DFT results

formula & symmetry & case & functional & calculated band gap [eV] \\
\hline
BC2P & P222_1 & -3.6% uniaxial strain along [100], other dimensions held & PBE+D3(BJ) & 0.79 \\